Computed values

At the DFT (PBEsol) level, Tl2CdPbS4 (I-42m) shows a theoretical bandgap of 0.16 eV.
At the vdW-DF-C09 level, the Ca-Ir-Al compound Ca₂Ir₂Al (Immm) (+1.5% strain along [001], no Poisson relaxation) shows a DOS within ~0.2 eV of EF of 0.461 states/eV per atom.
According to r2SCAN meta-GGA, the niobium chromium molybdenum boride Nb₄CrMoB₄ (P4/m) (same cell size and shape as Nb₄CrCuB₄) has an average nearest-neighbor distance of 2.164 Å and an average Mo-site bond length (12 nearest neighbors) of 2.629 Å.
At the PBEsol+SOC level, the Pt-Li compound PtLi (Pmmn) shows a theoretical bandgap of 0.00 eV.
At the r2SCAN meta-GGA level, the W-Rh-Ni compound W₂RhNi₈ (C2/m) shows a theoretical bandgap of 0.00 eV.
At the r2SCAN meta-GGA level, ordered Mg₀.₄Zn₀.₆S₀.₄Se₀.₆ (Imm2) (ε_biax = -1% in the (010) plane) shows a volume of 22.4 A^3/atom.
At the r2SCAN meta-GGA level, NaBaHgBi (F-43m) (+1% biaxial strain in the (111) plane) shows an E_strained − E_unstrained of 0.596 meV atom⁻¹ and a mean in-plane stress (negative in compression) of 0.362 GPa.
According to DFT-LDA, the cesium lead zinc sulfide Cs₂PbZn₂S₄ (C2/m) has an effective mass of electrons of 0.49 m₀.
According to SevenNet-l3i5 (machine-learned potential), the nickel indium tin oxide NiIn₂SnO₆ (R3) has a lowest zone-centre optic mode frequency (negative when imaginary) of 117.3 1/cm.
At the DFT (PBEsol) level, TlInB2O6 (R-3) (-3% biaxial strain in the (11-20) plane) shows a hole eff. mass (directional harmonic avg.) of 1.255 m₀, an E_strained − E_unstrained of 15.07 meV atom⁻¹ and a mean in-plane stress (negative in compression) of -7.341 GPa.
According to DFT-LDA, stibnite Sb2S3 (Pnma) (+0.75% shear strain between [001] and [010]) has a hole eff. mass (directional harmonic avg.) of 0.990 m₀.
According to DFT (PBEsol), the molybdenum chromium antimonide MoCrSb₄ (Cm) has a volume of 20.5 A^3/atom.
According to MACE-MPA-0 (machine-learned potential), the potassium lithium iridium chloride KLiIrCl₆ (P312) has a second-order elastic constant C44 of 5.67 GPa, a νH of 0.302, a vL (polycrystal) of 2.691 km s⁻¹, a transverse elastic wave velocity in the polycrystal of 1.432 km s⁻¹ and an elastic Debye temperature θD of 155.8 K.
At the r2SCAN meta-GGA level, the W-Mo-Pt compound WMo₂Pt (Amm2) shows a DOS within ~0.2 eV of EF of 0.767 states/eV per atom.
According to MS0, Co₂PdGeSi₂ (P4/mmm) has a net magnetization of 0.26 μB per atom.
At the r2SCAN meta-GGA level, ordered Cu₄Sn₀.₅Ge₀.₅ (P422) (ε_[110] = -0.5%, uniaxial) shows an a-axis lattice constant of 4.869 Å, a lattice parameter c of 5.920 Å, a calculated density of 8.278 g/cm3, an average nearest-neighbor distance of 2.431 Å, a shortest Cu–neighbor distance in the first coordination shell of 2.387 Å and a maximum first-shell bond length around copper of 2.764 Å.